First-principles data

At the r²SCAN level, As on Mg's site in MgZn3Se4 [P-43m] (an ordered alloy) shows a Bader charge of the As atom (defect charge +2) of 0.65 e, a Bader charge of the As atom (defect charge +1) of 0.66 e, a Bader charge of the As atom (defect charge 0) of 0.43 e and a Bader charge of the As atom (defect charge -1) of 0.20 e.